When a 2D slab of rhombohedral BaC<sub>2</sub>F<sub>2</sub>O<sub>6</sub>Pb<sub>2</sub> (R-3m, No. 166) (2 layers) is calculated with r2SCAN+rVV10, the energy of cleavage is 0.5 J m-2.
When the (110) surface plane of tetragonal Mg<sub>5</sub>Zn (P4/mmm, No. 123) (4.5 Å film) is calculated with DFT (r2SCAN), the average nearest-neighbor distance is 2.923 Å, the vertical distance between the film's topmost and bottommost nuclei is 2.414 Å and the minimum nearest-neighbour distance is 2.782 Å.